hexagonal ZrNiAs (space group #187) / r2SCAN / occupation n_4p per As atom: 3.8 / centroid of the occupied As 4p PDOS (E$_F$ = 0): -4.57 eV
monoclinic KCrP$_2$O$_7$ (space group #14) / r2SCAN+U / occupation n_2p per O atom: 5.0 / O 2p-band center vs. VBM (occupied states): -3.53 eV
monoclinic SrTaO$_2$N (space group #9) / r2SCAN / occupation n_5d per Ta atom: 2.5 / Ta 5d-band center vs. VBM (occupied states): -4.25 eV / occupation n_2p per O atom: 5.1 / O 2p-band center vs. VBM (occupied states): -3.69 eV / occupation n_2p per N atom: 4.3 / N 2p-band center vs. VBM (occupied states): -2.34 eV
C2H6N2S (space group P-1) / r2SCAN+rVV10 / occupation n_2p per C atom: 2.5 / C 2p-band center vs. VBM (occupied states): -5.58 eV / occupation n_1s per H atom: 0.6 / H 1s-band center vs. VBM (occupied states): -6.32 eV / occupation n_2p per N atom: 3.8 / N 2p-band center vs. VBM (occupied states): -5.70 eV
cubic HfCoRhAl (space group #216) / r2SCAN / occupation n_3p per Al atom: 2.4 / centroid of the occupied Al 3p PDOS (E$_F$ = 0): -3.44 eV
NbW6Mo5 (space group Immm) / r2SCAN / occupation n_4d per Nb atom: 4.3 / centroid of the occupied Nb 4d PDOS (E$_F$ = 0): -2.74 eV / occupation n_5d per W atom: 4.8 / centroid of the occupied W 5d PDOS (E$_F$ = 0): -2.94 eV / occupation n_4d per Mo atom: 5.2 / centroid of the occupied Mo 4d PDOS (E$_F$ = 0): -2.99 eV
orthorhombic SrNiC$_2$ (space group #38) / r2SCAN / occupation n_3d per Ni atom: 8.8 / Ni 3d-band center vs. VBM (occupied states): -1.87 eV / occupation n_2p per C atom: 3.4 / C 2p-band center vs. VBM (occupied states): -4.71 eV
monoclinic Ag$_2$Mo$_3$O$_9$(SeO$_3$) (space group #14) / r2SCAN / occupation n_4d per Ag atom: 9.8 / Ag 4d-band center vs. VBM (occupied states): -1.34 eV / occupation n_4d per Mo atom: 3.4 / Mo 4d-band center vs. VBM (occupied states): -5.28 eV / occupation n_4p per Se atom: 2.1 / Se 4p-band center vs. VBM (occupied states): -5.45 eV
trigonal UB$_{12}$H$_{12}$ (space group #159) / r2SCAN / occupation n_6d per U atom: 1.2 / U 6d-band center vs. VBM (occupied states): -7.90 eV / occupation n_5f per U atom: 3.8 / U 5f-band center vs. VBM (occupied states): -0.17 eV / occupation n_2p per B atom: 2.3 / B 2p-band center vs. VBM (occupied states): -7.44 eV
orthorhombic Ni$_5$B$_{16}$ (space group #51) / r2SCAN / occupation n_3d per Ni atom: 8.7 / centroid of the occupied Ni 3d PDOS (E$_F$ = 0): -3.15 eV / occupation n_2p per B atom: 2.5 / centroid of the occupied B 2p PDOS (E$_F$ = 0): -6.19 eV
rhombohedral BaIrCuZn (space group #160) / r2SCAN / occupation n_5p per Ba atom: 6.0 / centroid of the occupied Ba 5p PDOS (E$_F$ = 0): -13.83 eV / occupation n_5d per Ir atom: 8.7 / centroid of the occupied Ir 5d PDOS (E$_F$ = 0): -2.13 eV / occupation n_3d per Cu atom: 9.8 / centroid of the occupied Cu 3d PDOS (E$_F$ = 0): -3.03 eV
orthorhombic Sr$_2$SnN$_2$ (space group #64) / r2SCAN / occupation n_5s per Sn atom: 1.3 / centroid of the occupied Sn 5s PDOS (E$_F$ = 0): -7.39 eV / occupation n_5p per Sn atom: 2.1 / centroid of the occupied Sn 5p PDOS (E$_F$ = 0): -3.01 eV / occupation n_2p per N atom: 4.6 / centroid of the occupied N 2p PDOS (E$_F$ = 0): -1.97 eV